First-principles data

We ran RPBE on rescaled r2SCAN geometries on the F interstitial in ruthenium(IV) oxide (RuO2) [P4_2/mnm] (HF/H2 atmosphere at 1 bar per gas, in the absence of compound formation) (remark: not checked against measurements; run without spin, though r2SCAN would give the crystal moments) and found that its common logarithm of the equilibrium F-to-host atom ratio in solid solution at 100 °C is -70.4, its common logarithm of the equilibrium F-to-host atom ratio in solid solution at 400 °C is -40.9 and its common logarithm of the equilibrium F-to-host atom ratio in solid solution at 800 °C is -27.1.